iron vanadate [I-4m2], tungsten substituting for vanadium, 1 in 4 by HSE (remark: doubtful: the run may have ended in a false, metastable or unconverged electronic or spin state) -> calculated widest gap in the density of states around EF 3.296 eV, calculated HOMO-LUMO energy gap ΔEHL 0.000 eV, cell spin magnetic moment 0.000 μ_B [experimental value: undoped FeVO4 (phase I, P-1): band gap 2.1 eV]